Calculated properties

Compound & Symmetry & System & Method & Remark & Computed min. direct gap [eV] & experimental value \\
\hline
Zr$_3$S$_3$SeTe$_2$ & Cm, #8 & - & HSE06+D3(BJ) & - & 0.988 & - \\
Li3SbSe4 & I-42m & on the lattice of Li3SbS4 & HSE06 & - & 2.548 & - \\
TiSnPt$_2$Se$_8$ & P2/m, #10 & - & HSE06 & - & 0.759 & - \\
CaPbSO6 & P312 & - & r²SCAN & - & 2.226 & - \\
Mg$_2$Zn$_2$S$_3$Se & P3m1, #156 & with the lattice vectors of Cd$_2$Zn$_2$S$_3$Se & r²SCAN & - & 2.450 & - \\
GeTiO$_4$ & Cc, #9 & -2% isotropic strain within the (100) plane & evGW0@PBEsol & doubtful: the step to a band edge, which was taken from another method's bands, may not hold here & 7.284 & - \\
magnesium orthovanadate & Cmce, #64 & +0.5% isotropic strain within the (100) plane & DSH & - & 6.817 & unstrained Mg3V2O8 (Cmce): optical gap 3.85 eV (fundamental absorption boundary, optical absorption) \\
rhombohedral Li$_2$CsAsBr$_6$ & R$\bar{3}$, No. 148 & - & GGA-PBEsol & - & 3.183 & - \\